DFT results

formula & system & experiment & method & calculated bandgap energy [eV] \\
\hline
rock salt caesium fluoride & (001)-plane biaxial strain: +2% & unstrained CsF (rocksalt, Fm-3m): band gap 9.9 eV & HSE06@PBE & 7.35 \\